[HSE06+D3] ZnSb2Po2I4 [P3m1]: E_f = -0.30 eV atom⁻¹
[r2SCAN] zinc-blende beryllium telluride: E_f = -0.47 eV atom⁻¹
[r²SCAN+rVV10] BiCl2F [Pnma]: E_f = -1.69 eV atom⁻¹
[HSE06] lead scandium antimonate (Pb2ScSbO6) [P312]: E_f = -1.89 eV atom⁻¹
[r²SCAN+rVV10] zinc-blende mercuric selenide: E_f = -0.23 eV atom⁻¹; vs observed: formation enthalpy -57 kJ/mol (α, 298.15 K, third-law evaluation, uncertainty 20, torsion-effusion vapour pressure)
[r2SCAN] CaBe2P2 [P-3m1]: E_f = -0.86 eV atom⁻¹
[r²SCAN+rVV10] KCaSb [P4/nmm]: E_f = -0.97 eV atom⁻¹
[r²SCAN+rVV10] Li3Zn2Co3O8 [R-3m]: E_f = -1.70 eV atom⁻¹
[r2SCAN] GaAlSe3 [Cmc21]: E_f = -0.83 eV atom⁻¹
[r2SCAN] NaPtGa2 [Fm-3m]: E_f = -0.39 eV atom⁻¹
[r²SCAN+rVV10] Li2ZnAl [F-43m]: E_f = -0.22 eV atom⁻¹
[optB86b-vdW] TaI2Br2 [Immm]: E_f = -0.69 eV atom⁻¹
[r2SCAN] Li2Ca(SO4)2 [C2/c]: E_f = -2.17 eV atom⁻¹
[r2SCAN] Mg2Rh5BeB2 [P4/mbm]: E_f = -0.64 eV atom⁻¹
[LDA] MgTiIr2 [Fm-3m]: E_f = -0.77 eV atom⁻¹
[r2SCAN] K2Ca4USi4O16 [P-1]: E_f = -3.17 eV atom⁻¹
[optB86b-vdW] Lu2ZrO2I4 [P3m1]: E_f = -2.11 eV atom⁻¹
[r2SCAN] LiCu2Ge [Fm-3m]: E_f = -0.17 eV atom⁻¹
[r2SCAN] KBe(CO3)F [P3]: E_f = -2.36 eV atom⁻¹
[PBE0] CsHBr2 [I4/mcm]: E_f = -1.15 eV atom⁻¹
[r2SCAN] RbH4Cl5 [I-4]: E_f = -0.92 eV atom⁻¹
[PBEsol] barium carbodiimide (BaCN2) [R-3m]: E_f = -0.72 eV atom⁻¹; vs observed: BaCN2 (phase not stated): formation enthalpy -63.6 kcal/mol (298 K)
[r2SCAN] Ni3GaAl3Si2 [I-4m2]: E_f = -0.48 eV atom⁻¹
[r2SCAN] Sc2BeB2C [P-6m2]: E_f = -0.72 eV atom⁻¹